Simulation summary

| formula | system | theory | remark | result |
|---|---|---|---|---|
| MoCl5 on the (321) surface of molybdenum precovered with 7.2 CH3 species per nm² | supercell area of 1.11 nm² | rev-vdW-DF2 | this method missed its lab check on clean surfaces; the layer rearranges into a higher form than its reference, and a lower one may exist; the search may have missed a lower arrangement of the layer | adsorption energy (negative values indicate binding) -2.84 eV |
| GaMe3 adsorbed on bare tetragonal SrTiO3(001), TiO2-ended | intact molecule, surface coverage 0.83 nm^-2 | ωB97M-V//r2SCAN+rVV10 | not checked against measurements; the real surface's reconstruction is left out | E_ads (negative for stable adsorption) -1.55 eV |
| SiMe3(NHSiMe3) adsorbed on bare bixbyite Y2O3(111) | intact molecule, surface coverage 0.52 nm^-2 | ωB97M-V//r2SCAN+rVV10 | not checked against measurements | E_ads (negative for stable adsorption) -1.65 eV |
| atomic I adsorbed on Co/Si-terminated CoSi(100) precovered with 1.9 (EtCp) per nm² | supercell area of 1.56 nm² | RPBE//rev-vdW-DF2 | the same calculation in rev-vdW-DF2 missed its lab check on clean surfaces | adsorption energy (negative values indicate binding) -2.09 eV |
| SiMe3(NMe2) adsorbed on GaN(10-10), with one OH on each top Ga and one H on each top N | intact molecule, surface coverage 1.01 nm^-2 | RPBE-D3//r2SCAN+rVV10 | not checked against measurements | E_ads (negative for stable adsorption) -0.76 eV |
| HF on Ru/Si-terminated RuSi(110) (CsCl type) with 15.4 F/nm² precoverage | supercell area of 0.97 nm² | optB88-vdW//rev-vdW-DF2 | the same calculation in rev-vdW-DF2 missed its lab check on clean surfaces; the surface itself rearranges; the layer rearranges into a lower form than its reference; an adsorbed state may be short-lived; the layer has a lower arrangement that the search missed; the search may have missed a lower arrangement of the layer; may include a further rebuilding of the surface; the layer is metastable | adsorption energy (negative values indicate binding) -0.21 eV; E_ads − E_ads(clean surface), positive if weaker -0.01 eV |
| CH4_ad on the Al3Sc(111) facet terminated by both Al and Sc and already bearing CH3 at a surface density of 8.6 nm⁻² | supercell area of 1.16 nm² | optB88-vdW//rev-vdW-DF2 | the same calculation in rev-vdW-DF2 missed its lab check on clean surfaces | adsorption energy (negative values indicate binding) -0.22 eV; E_ads − E_ads(clean surface), positive if weaker -0.01 eV |
| GaMe3 adsorbed on AlN(10-10), with one NH2 on each top Al and one H on each top N | intact molecule, surface coverage 1.08 nm^-2 | rev-vdW-DF2//r2SCAN+rVV10 | not checked against measurements | E_ads (negative for stable adsorption) -0.84 eV |
| Ru(EtCp)2 adsorbed on hydroxylated monoclinic HfO2(-111), with 2.3 terminal OH, 2.3 bridging OH and 2.3 H2O per nm² | intact molecule, surface coverage 0.76 nm^-2 | RPBE-D3//r2SCAN+rVV10 | not checked against measurements | E_ads (negative for stable adsorption) -0.85 eV |
| Ni(tmeda)Cl2 adsorbed on Al/Ni-terminated NiAl(110) precovered with 7.3 CH3 per nm² | 1.64 nm² cell, tmeda: tetramethylethylenediamine | r2SCAN+rVV10//rev-vdW-DF2 | the same calculation in rev-vdW-DF2 missed its lab check on clean surfaces; may be bound too weakly, as this method favours another spin | adsorption energy (negative values indicate binding) -0.97 eV; E_ads − E_ads(clean surface), positive if weaker 0.47 eV |
| CO on α-SiO2(0001) (quartz) with 9.7 F/nm² | intact molecule, surface coverage 0.70 nm^-2 | ωB97M-V//r2SCAN+rVV10 | not checked against measurements | E_ads (negative for stable adsorption) -0.14 eV |
| ZnEt2 adsorbed on hydroxylated α-Al2O3(1-102), with 4.1 terminal OH and 4.1 bridging OH per nm² | coverage 0.82 per nm², intact | r2SCAN+rVV10 | not checked against measurements | E_ads (negative for stable adsorption) -1.46 eV |